1. delta-ZnCl2 (100), reaction Zn(SMe2)2* + 2 Cl* → Zn vacancy + ZnCl2(SMe2)2(g) at a top Zn atom (originally bonded to 4 Cl), 1.82 nm² cell: ωB97M-V//r²SCAN+rVV10 (remark: not checked against measurements; a state may be metastable) desorption energy of the etching product 1.96 eV
2. β-ZrF4(100) with one added ZrF4 unit, reaction Zr(tfac)4* → Zr(tfac)4(g) (tfac = trifluoroacetylacetonate) at the added Zr atom (originally bonded to 6 F), 1.54 nm² cell: ωB97M-V//r²SCAN+rVV10 (remark: not checked against measurements; a state may be metastable; crowded by its periodic images) desorption energy of the etching product 2.22 eV
3. hexacoordinate site on the (01-12) face of GaF3, reaction Ga(C2H5)2* + F* → Ga vacancy + GaF(C2H5)2(g) at a top Ga atom (originally bonded to 6 F), 2.01 nm² cell: ωB97M-V//r²SCAN+rVV10 (remark: not checked against measurements; a state may be metastable) desorption energy of the etching product 2.69 eV
4. MgF2(110), reaction Mg(SCH3)* + F* → Mg vacancy + MgF(SCH3)(g) at a top Mg atom (originally bonded to 5 F), 1.58 nm² cell: ωB97M-V//r²SCAN+rVV10 (remark: not checked against measurements) desorption energy of the etching product 5.37 eV
5. fluorinated monoclinic ZrO2(-111), with 18.0 F per nm², reaction Zr(tfac)* + 3 F* → Zr vacancy + ZrF3(tfac)(g) (tfac = trifluoroacetylacetonate) at a top Zr atom (originally bonded to 6 F; already out on the surface, 6.4 Å from its lattice site), in a rebuilt form of the surface, 1.33 nm² cell: rev-vdW-DF2//r²SCAN+rVV10 (remark: not checked against measurements; the surface has many rebuilt forms, and lower ones may exist; the surface is metastable, as it has a lower form) desorption energy of the etching product 2.71 eV
6. bare anatase TiO2 (101) slab, reaction Ti(CH3COO)4* + 4 H* (on O) → Ti vacancy holding 4 H + Ti(CH3COO)4(g) at a top Ti atom (originally bonded to 5 O), 1.55 nm² cell: HSE06-D3(BJ)//r²SCAN+rVV10 (remark: not checked against measurements; a state may be metastable; the last uptake includes an O atom's return to its site) desorption energy of the etching product 4.05 eV
7. MgCl2(10-14), reaction Mg(CH3COO)* + Cl* → Mg vacancy + MgCl(CH3COO)(g) at a top Mg atom (originally bonded to 5 Cl), 1.56 nm² cell: ωB97M-V//r²SCAN+rVV10 (remark: not checked against measurements) desorption energy of the etching product 3.41 eV
8. BaF2(111), reaction Ba(py)2* + 2 F* → Ba vacancy + BaF2(py)2(g) (py = pyridine) at a top Ba atom (originally bonded to 7 F), 1.48 nm² cell: rev-vdW-DF2//r²SCAN+rVV10 (remark: not checked against measurements; a state may be metastable) desorption energy of the etching product 5.04 eV